r2SCAN on HSE06 geometries gives a defect pair of hafnium incorporated on the germanium sublattice and hafnium incorporated on the germanium sublattice in hexagonal germanium dioxide (charge state +1, total spin 1/2, approximate point group C1) (remark: a lower, rearranged state exists) a total germanium spin population of 0.00 electrons, a total hafnium spin population of -0.03 electrons and a total oxygen spin population of 1.03 electrons.

PBEsol on HSE06 geometries predicts that a defect pair of germanium incorporated on the yttrium sublattice and germanium incorporated on the yttrium sublattice in cubic yttrium oxide (#206) (S = 1/2 center of charge +1 and roughly C1 symmetry, on one Y site coordinated by 6 O at 2.28 Å on average and another by 6 O at 2.28 Å on average) (remark: this charge is never the stable one) has a total germanium spin population of 0.44 electrons, a total oxygen spin population of 0.51 electrons and a total yttrium spin population of 0.06 electrons.

PBEsol on HSE06 geometries predicts that an interstitial vanadium atom in zinc-blende Si0.5Ge0.5 (ordered-alloy host, q=+1, S=2, approximate Td point symmetry) (remark: the ground state is unsure; not a gapped ground state in this method) has a total germanium spin population of 0.90 electrons, a total silicon spin population of 0.88 electrons and a total vanadium spin population of 2.21 electrons.

DD-PBE0 on HSE06 geometries gives a defect pair of substitutional indium and a monovacancy in diamond-cubic germanium (measured cell parameters, q = -2, total spin 1/2, roughly C2h) (remark: probably depends on the cell's size; sensitive to the k-mesh) a total germanium spin population of 0.99 electrons and a total indium spin population of 0.01 electrons.

HSE predicts that a defect pair of germanium incorporated on the lanthanum sublattice and a native oxygen interstitial in A-lanthanum oxide (charge state 0, total spin 1/2, approximate point group C1) (remark: this charge is never the stable one) has a total germanium spin population of 0.00 electrons, a total lanthanum spin population of 0.00 electrons and a total oxygen spin population of 1.01 electrons.